Calculated properties

According to RPBE at r²SCAN's lattice, substitutional Li on the In site in bixbyite indium sesquioxide (Ia-3, cubic) (charge state -2, C2 symmetry) has an average distance between the defect Li atom and 2 neighboring O atoms of 2.044 Å.